First-principles data

Q: What does Boltzmann equation in r²SCAN give for Zn5In2S8 in I-4m2?
A: The share of the lattice thermal conductivity that is tunnelling between modes at 300 K by the Boltzmann equation in r2SCAN is 1.61 %, the ratio of the best direction's lattice thermal conductivity to the worst's at 300 K by the Boltzmann equation in r2SCAN is 1.07, the lattice thermal conductivity in its worst direction at 300 K by the Boltzmann equation in r2SCAN is 9.69 W/(m K), the mean width of the phonons, as a share of their frequency, at 300 K by the Boltzmann equation in r2SCAN is 1.58 % and the mean lattice thermal conductivity in r2SCAN at 300 K is 9.93 W/(m K).

Q: What does DFT-HSE06 give for InAsTe₃ in P2₁/c?
A: The calculated band gap is 1.08 eV.